Relaxed structures from a DFT study of N on O's site next to S on O's site in SiO2 (P3221)

They can include metastable forms and reference structures, such as a clean host or a free molecule. Learned potentials proposed many of the starting structures, and made any amorphous part.

A periodic cell (NO94SSi48, net moment 1 μB), relaxed in r2SCAN:
144
Lattice="-12.2978 4.2601 0 -2.4596 -12.7802 0 7.3787 4.2601 10.8319" pbc="T T T"
Si -13.435 -6.254 0.011
Si -8.543 -6.279 0.01
Si -11.028 -2.051 0.03
Si -1.135 -1.998 0.007
O -4.56 -10.248 0.621
O -2.178 -6.05 0.589
O -7.081 -6.028 0.641
O -9.539 -1.861 0.628
O -4.608 -1.793 0.611
O -11.974 2.531 0.647
O -6.937 2.562 0.558
O -11.979 -5.992 0.653
O -7.059 -2.58 1.126
O -2.128 -11.023 1.184
O -9.535 -6.769 1.19
O -4.622 -6.772 1.156
O -12.048 -2.5 1.209
O -2.139 -2.492 1.17
O -4.535 1.775 1.185
O -9.422 2.119 1.175
Si -3.599 -10.79 1.804
Si -1.239 -6.558 1.802
Si -10.992 -6.501 1.827
Si -6.075 -6.52 1.805
Si -8.504 -2.313 1.785
Si -3.61 -2.263 1.794
Si -6.014 2.028 1.777
Si -10.905 2.159 1.788
O -1.741 -7.965 2.41
O -4.117 -3.651 2.438
S -11.095 0.175 2.431
O -6.584 0.645 2.377
O -1.698 0.6 2.401
O -11.545 -7.869 2.474
O -6.588 -7.902 2.454
O -9.022 -3.672 2.475
O -8.383 -1.167 2.915
O -3.575 -1.131 2.949
O -3.561 -9.72 3.017
O -1.342 -5.473 3.012
O -10.919 -5.393 2.998
O -5.997 -5.401 2.968
O 1.296 -1.051 3.001
O -5.996 3.125 2.965
Si -7.528 -8.508 3.618
Si -2.641 -8.544 3.624
Si -9.977 -4.253 3.639
Si -5.05 -4.262 3.606
Si -7.495 0.014 3.554
Si -2.635 0.018 3.583
Si -0.415 -4.367 3.744
Si -10.009 4.308 3.653
O -1.274 -3.062 4.149
O -5.978 -3.108 4.241
O -8.437 1.154 4.198
O -3.559 1.177 4.22
O -8.46 -7.355 4.253
O -3.58 -7.394 4.254
O -10.917 -3.098 4.253
O 1.363 1.18 4.319
O -6.569 -0.588 4.73
O -1.686 -9.103 4.803
O -9.05 -4.861 4.814
O -4.116 -4.884 4.772
O -1.703 -0.575 4.765
O -9.066 3.64 4.777
O -4.148 3.661 4.796
N 0.552 -4.846 5.03
Si -8.52 -6.251 5.433
Si -3.606 -6.271 5.417
Si -6.052 -1.966 5.382
Si -1.198 -1.982 5.366
Si -8.538 2.242 5.388
Si -3.623 2.266 5.413
Si 1.277 -6.304 5.482
Si 1.294 2.306 5.473
O -2.13 -6.056 6.044
O 0.286 -1.805 5.967
O -4.591 -1.676 6
O -7.088 2.485 6.049
O -7.06 -6.019 6.079
O -9.534 -1.808 6.068
O -2.167 2.501 6.065
O 2.761 2.542 6.096
O 2.745 -2.544 6.529
O 0.31 -6.901 6.645
O -4.595 -6.751 6.602
O -7.043 -2.471 6.556
O -2.159 -2.483 6.565
O -4.624 1.748 6.571
O 0.29 1.813 6.642
O -7.067 6.019 6.588
Si -1.156 -6.566 7.238
Si -6.058 -6.526 7.243
Si -8.505 -2.286 7.212
Si 1.279 -2.286 7.152
Si -3.629 -2.231 7.172
Si -6.084 1.991 7.214
Si 3.776 2.006 7.234
Si -1.189 2.018 7.257
O -4.227 -3.618 7.727
O 3.258 0.608 7.841
O -1.737 -7.919 7.889
O -9.001 -3.681 7.857
O 0.764 -3.632 7.867
O -6.601 0.608 7.861
O -1.717 0.632 7.89
O -4.119 4.865 7.871
O 1.347 -1.127 8.283
O -5.985 -5.423 8.426
O -1.076 -5.425 8.38
O 3.847 -5.441 8.388
O -3.561 -1.171 8.386
O -6.016 3.12 8.37
O -1.161 3.132 8.43
O 3.857 3.106 8.414
Si 2.344 -8.523 9.027
Si -0.153 -4.269 9.026
Si -5.044 -4.231 8.973
Si -7.533 -0.02 9.022
Si -2.642 -0.022 9.044
Si 2.288 -0.016 8.97
Si -5.059 4.238 9.028
Si -0.196 4.255 9.069
O 3.797 -3.151 9.643
O 1.367 1.142 9.61
O 1.42 -7.364 9.661
O -5.971 -3.122 9.686
O -1.104 -3.146 9.685
O -3.618 1.073 9.712
O -5.973 5.392 9.69
O -1.096 5.415 9.739
O -3.958 -4.779 10.037
O 3.193 -0.653 10.148
O 0.803 -4.874 10.182
O -6.596 -0.621 10.193
O -1.691 -0.641 10.194
O -4.128 3.587 10.174
O 0.758 3.62 10.208
O 5.732 3.646 10.198
Si 1.356 -6.243 10.824
Si 3.732 -2.024 10.797
Si 1.309 2.227 10.805
Si -1.039 6.651 10.778
